Calculated properties

PBEsol gives iron substituting for tungsten (next to 6 S) in a sheet of W₂MoS₄Se₂ (doped with 25% iron) a work function of 4.7 eV.

PBEsol predicts that a (100) slab of Hf₄CN₂ (I4̄m2) (film thickness 6.8 Å) has a work function of 3.0 eV.

PBEsol predicts that the (10-10) surface of NiAs-type CrTe (P63/mmc) (3.5 Å film) has a work function of 4.5 eV.

r2SCAN predicts that a (100) slab of CaPd₂As₂ (I4/mmm) (film thickness 4.3 Å) has a work function of 4.2 eV.

r2SCAN+rVV10 gives a (001) slab of MoPt2-type VPt₂ (film thickness 16.9 Å) a work function of 5.3 eV.

PBE+D3(BJ) predicts that a nanosheet of HfSnSe₄ (C2/m) (number of layers: 2) has a work function of 5.8 eV.

LDA gives the (010) surface of Ni2GeSi (Pmc21) (11.2 Å film) a work function of 4.7 eV.

LDA predicts that the (110) surface of AlRhCo2 (Pmmm) (8.4 Å film) has a work function of 5.0 eV.

PBE gives a (110) slab of Na₃Pb₂ (C2/m) (film thickness 5.1 Å) a work function of 2.5 eV.

LDA gives a nanosheet of PbSiN₂ (P3m1) (number of layers: 3) (remark: doubtful) a work function of 6.2 eV.

PBEsol gives a (010) slab of AgInSn (Amm2) (film thickness 8.7 Å) a work function of 4.2 eV.

LDA gives a (110) slab of L10 AuCu (P4/mmm) (film thickness 10.1 Å) a work function of 5.2 eV.

LDA gives a neutral Te-on-Sb antisite (site 2 of 2) in a sheet of GeSb2Te4 (28-atom cell) (remark: doubtful) a work function of 5.3 eV.

PBE gives a (110) slab of Hf₂TaNbC₄ (P4/mmm) (film thickness 6.8 Å) a work function of 3.3 eV.

PW91 gives the (001) surface of MoGeSi (Cmcm) (11.6 Å film) a work function of 4.3 eV.

PBE gives the (001) surface of BaSi (Cmcm) (10.4 Å film) a work function of 2.5 eV.